Calculated properties

| crystal | space group | case | functional | remark | result |
|---|---|---|---|---|---|
| Ir2CuCr3Zr6 | Cmmm, No. 65 | - | DFT-PBEsol | - | formation energy -0.3 eV/atom |
| Heusler GaMnCo2 | - | +2% (111) biaxial strain, out-of-plane dimension fixed | DFT-PBEsol | - | lowest optical phonon at the zone centre (negative if imaginary) 209.2 cm⁻¹ |
| Al3Co2Sr | P6/mmm, No. 191 | - | DFT-PBEsol | without LO-TO splitting | highest zone-center phonon frequency 404 cm-1 |
| InLuSe2 | R3m, No. 160 | under biaxial strain of +0.5% in the (0001) plane | HISS | - | volume 28 Å³/atom |
| CuMoTi | P4/nmm, No. 129 | +1.5% (100) biaxial strain, out-of-plane dimension fixed | TASK | - | computed band gap 0.0 eV |
| SrCaNCl | P-3m1 | - | DFT-PBEsol | - | volume 20 Å³/atom |
| Zn3Cu2Ta | P4/mmm, No. 123 | - | vdW-DF2 | - | bulk modulus 95 GPa |
| HfTiCu4In2 | P4/mmm | - | DFT-HSE06 | - | computed band gap 0.0 eV |
| Mo4Mn | R-3m, No. 166 | - | MS-PBEl | not the ground state | volume 15 Å³/atom |
| Cd2HgBeS4 | Pmm2 | - | DFT-PBEsol | doubtful | mean electronic relative permittivity 7.043; long-wavelength refractive index (mean over directions) 2.654 |
| Ru2LaSi2B | P4/mmm, No. 123 | in the unit cell of LaRu2Al2B | DFT-HSE06 | - | density of states within about 0.2 eV of the Fermi level 0.307 states/eV per atom |
| AlGa4P4As | Imm2, No. 44 | - | DFT-PBEsol | without LO-TO splitting | highest zone-center phonon frequency 447 cm-1 |
| MnPb2TeO6 | Fm-3m, No. 225 | in the unit cell of Ba2MnTeO6 | HSE12 | - | largest spin moment on one atom 4.473 μB |
| TiVGe4 | C2/m, No. 12 | - | r2SCAN+SOC | - | volume 15 Å³/atom |
| GaMg2Zr | I4/mmm, No. 139 | - | OFR2 | - | density of states within about 0.2 eV of the Fermi level 0.951 states/eV per atom; mean Fermi velocity 3.353 10⁵ m/s |
| Co3Ag3Se5S | Cm, No. 8 | - | DFT-r2SCAN | doubtful: the cell and its end members may not have kept one structure | energy of mixing from AgCoS2 and AgCoSe2 in the R-3m structure 6.064 meV/atom |